Simulation summary

| compound | space group | case | method | remark | result |
|---|---|---|---|---|---|
| O-precovered Ru(0001) (0.25 ML, hcp sites, 2×2) | - | S atom (in CH3O3S; bonded to 3 O and C) of reacted MeSO3H (split into CH3O3S (on Ru) and H (on O)), coverage 0.99 per nm² | r2SCAN on r2SCAN+rVV10 geometries | other products may be lower | atoms-in-molecules (AIM) charge on S in the ground state 3.15 e; Bader charge on core-ionised S, counting the hole's positive charge 2.25 e; number of electrons gained by the adsorbate on core-hole formation from Bader analysis, which overestimates the charge transfer 0.44 |
| bare Co(0001) surface | - | S atom (in C6H5S; bonded to C, and to 2 Co of the surface) of reacted PhSH (split into C6H5S (on Co) and H (on Co)), coverage 1.19 per nm² | r2SCAN on r2SCAN+rVV10 geometries | other products may be lower | atoms-in-molecules (AIM) charge on S in the ground state -0.27 e; Bader charge on core-ionised S, counting the hole's positive charge -0.28 e; number of electrons gained by the adsorbate on core-hole formation from Bader analysis, which overestimates the charge transfer 0.81 |
| clean (110)-oriented RuAl surface | - | S atom (in OS; bonded to O, and to 2 Ru of the surface) of reacted SOCl2 (split into OS (on Al and Ru) and 2 × Cl (on Al and Ru)), coverage 1.00 per nm² | r2SCAN on r2SCAN+rVV10 geometries | other products may be lower | atoms-in-molecules (AIM) charge on S in the ground state 0.18 e; Bader charge on core-ionised S, counting the hole's positive charge -0.01 e; number of electrons gained by the adsorbate on core-hole formation from Bader analysis, which overestimates the charge transfer 1.03 |
| hydroxylated m-ZrO₂(-111) slab with 4.5 bridge-bonded OH per nm² of surface | - | S atom (in SH; bonded to H, and to 2 Zr of the surface; accepting an H bond from O) of reacted H2S (split into SH (on Zr) and H (on O)), coverage 0.75 per nm² | r2SCAN on r2SCAN+rVV10 geometries | other products may be lower | atoms-in-molecules (AIM) charge on S in the ground state -0.59 e; Bader charge on core-ionised S, counting the hole's positive charge -0.35 e; number of electrons gained by the adsorbate on core-hole formation from Bader analysis, which overestimates the charge transfer 0.30 |
| hydroxylated m-HfO₂(-111) with terminal and bridging OH coverages of 2.3 and 2.3 nm⁻² | - | S atom (in ClOS; bonded to O and Cl, and to O of the surface) of reacted SOCl2 (split into ClOS (on Hf and O) and Cl (on Hf)), coverage 0.76 per nm² | r2SCAN on r2SCAN+rVV10 geometries | other products may be lower; less sure, as electrons probably drifted into a level that the hole pulls down | Bader charge on core-ionised S, counting the hole's positive charge 1.86 e; number of electrons gained by the adsorbate on core-hole formation from Bader analysis, which overestimates the charge transfer 0.78 |
| clean (10-10)-oriented GaN surface | - | S atom (in C2H5S; bonded to C, and to Ga of the surface) of reacted EtSH (split into C2H5S (on Ga) and H (on N)), coverage 1.01 per nm² | r2SCAN on r2SCAN+rVV10 geometries | other products may be lower | atoms-in-molecules (AIM) charge on S in the ground state -0.52 e; Bader charge on core-ionised S, counting the hole's positive charge -0.27 e; number of electrons gained by the adsorbate on core-hole formation from Bader analysis, which overestimates the charge transfer 0.34 |
| bare Cu(111) surface | - | S atom (in OS; bonded to O, and to 2 Cu of the surface) of reacted SOCl2 (split into OS (on Cu) and 2 × Cl (on Cu)), coverage 1.14 per nm² | r2SCAN on r2SCAN+rVV10 geometries | other products may be lower | atoms-in-molecules (AIM) charge on S in the ground state 0.42 e; Bader charge on core-ionised S, counting the hole's positive charge 0.20 e; number of electrons gained by the adsorbate on core-hole formation from Bader analysis, which overestimates the charge transfer 0.94 |
| W | Im-3m | S migration by the interstitial mechanism, at the highest saddle for diffusion in three dimensions, S next to 6 W | r²SCAN | - | S Bader charge -1.25 e; S Bader volume 12.9 Å^3 |
| p(2×1)-O/Mo(110) (0.5 ML, threefold hollow) | - | S atom (bonded to 3 O and C) of intact adsorbed MeSO3H, coverage 0.89 per nm² | r2SCAN on r2SCAN+rVV10 geometries | at best metastable, as a reacted form is lower | atoms-in-molecules (AIM) charge on S in the ground state 3.17 e; Bader charge on core-ionised S, counting the hole's positive charge 2.27 e; number of electrons gained by the adsorbate on core-hole formation from Bader analysis, which overestimates the charge transfer 0.38 |
| beta-Ga2O3 | C2/m | S on O's site next to interstitial Ga, charge +1, on the Ga site with 6 O at 1.94 to 2.08 Å and the O site with 3 Ga at 1.84 to 1.94 Å, atom: S with 4 Ga at 2.25 to 2.31 Å and 3 O at 2.85 to 2.90 Å, part of the defect | r²SCAN | - | QTAIM atomic charge of S in the ground state -1.01 e |
| Si(100)-(2×1), with one OH and one H on each dimer, and every OH on the same side of the row | - | S atom (bonded to 2 Si of the surface) of adsorbed atomic S, coverage 0.85 per nm² | r2SCAN on r2SCAN+rVV10 geometries | a bond of the surface opens | atoms-in-molecules (AIM) charge on S in the ground state -1.32 e; Bader charge on core-ionised S, counting the hole's positive charge -0.79 e; number of electrons gained by the adsorbate on core-hole formation from Bader analysis, which overestimates the charge transfer 0.47 |
| bare Ir(111) surface | - | S atom (in F3S; bonded to 3 F, and to Ir of the surface) of reacted SF6 (split into F3S (on Ir) and 3 × F (on Ir)), coverage 0.98 per nm² | r2SCAN on r2SCAN+rVV10 geometries | other products may be lower | atoms-in-molecules (AIM) charge on S in the ground state 2.37 e; Bader charge on core-ionised S, counting the hole's positive charge 1.68 e; number of electrons gained by the adsorbate on core-hole formation from Bader analysis, which overestimates the charge transfer 1.09 |
| clean (110)-oriented NiAl surface | - | S atom (bonded to 2 C, and to Ni of the surface) of intact adsorbed thiophene, coverage 1.08 per nm² | r2SCAN on r2SCAN+rVV10 geometries | - | atoms-in-molecules (AIM) charge on S in the ground state 0.00 e; Bader charge on core-ionised S, counting the hole's positive charge -0.12 e; number of electrons gained by the adsorbate on core-hole formation from Bader analysis, which overestimates the charge transfer 0.74 |
| tungstenite (tungsten(IV) sulfide) | P6₃/mmc | V_{W}-V_{W}, 2H polytype, at the measured lattice, charge 0 | r²SCAN | - | atoms-in-molecules (AIM) charge of one sulfur atom 3.4 Å from the defect's center -0.63 e; atoms-in-molecules (AIM) charge of one sulfur atom 3.5 Å from the defect's center -0.55 e; atoms-in-molecules (AIM) charge of one sulfur atom 3.6 Å from the defect's center -0.60 e; atoms-in-molecules (AIM) charge of one tungsten atom 3.7 Å from the defect's center 1.45 e; atoms-in-molecules (AIM) charge of one sulfur atom 3.7 Å from the defect's center -0.63 e; atoms-in-molecules (AIM) charge of one sulfur atom 3.9 Å from the defect's center -0.69 e |
| gaseous sulfuryl chloride (SO2Cl2) | - | S atom (bonded to 2 O and 2 Cl), isolated molecule | r2SCAN on r2SCAN+rVV10 geometries | - | atoms-in-molecules (AIM) charge on S in the ground state 2.86 e; Bader charge on core-ionised S, counting the hole's positive charge 2.18 e |
| am-SiO₂ with a surface OH concentration of 4.1 per nm² | - | S atom (in O2S; bonded to 2 O, and to O of the surface) of reacted SO2 (inserted into a surface Si-O bond), coverage 0.69 per nm² | r2SCAN on r2SCAN+rVV10 geometries | one small patch, and a learned potential made the glass; the surface is metastable, as it has a lower form; other products may be lower | atoms-in-molecules (AIM) charge on S in the ground state 2.49 e; Bader charge on core-ionised S, counting the hole's positive charge 2.04 e; number of electrons gained by the adsorbate on core-hole formation from Bader analysis, which overestimates the charge transfer 0.58 |